Calculated properties

trigonal Sr₉Sn₃O₂ (strontium tin oxide) [P3̄m1, #164], (0001) slab, Sr₃Sn-terminated, with O, Sr₃Sn and O beneath | r2SCAN meta-GGA | azimuthally averaged tensile surface stress: 0.6 N/m
triclinic CsKMo₃O₁₀ (cesium potassium molybdenum oxide) [P1̄, #2], (001) slab, O-terminated, with Cs beneath | r2SCAN meta-GGA | azimuthally averaged tensile surface stress: 0.1 N/m
Y3As2P [P-3m1], (10-10) surface, ending in Y (out of YAs) over As (out of YAs) and YP | r2SCAN meta-GGA | azimuthally averaged tensile surface stress: -0.6 N/m
triclinic Mn₂CrO₅ (manganese chromium oxide) [P1̄, #2], (3̄22) slab, Mn₂CrO₅-terminated, with Mn₂CrO₅ beneath | r2SCAN meta-GGA | azimuthally averaged tensile surface stress: -0.3 N/m
orthorhombic Y-Rh-Ir compound YRhIr(101) surface [Imma, #74], terminated by half a plane of Ir, with Y beneath | r2SCAN meta-GGA | azimuthally averaged tensile surface stress: 2.9 N/m
orthorhombic VMn₂NiP₂ (vanadium manganese nickel phosphide) [Pmc2₁, #26], (010) slab, Mn-terminated, with P beneath | r2SCAN meta-GGA | azimuthally averaged tensile surface stress: 1.5 N/m
rhombohedral ordered Ta₀.₅Nb₀.₅C(101̄4) surface [R3̄m, #166], TaNbC₂-terminated, with TaNbC₂ beneath | r2SCAN meta-GGA | azimuthally averaged tensile surface stress: 3.1 N/m
cubic Ba₂ZnWO₆ (barium zinc tungsten oxide) [Fm3̄m, #225], (100) slab, terminated by half a plane of Ba, with O beneath | r2SCAN meta-GGA | azimuthally averaged tensile surface stress: 2.6 N/m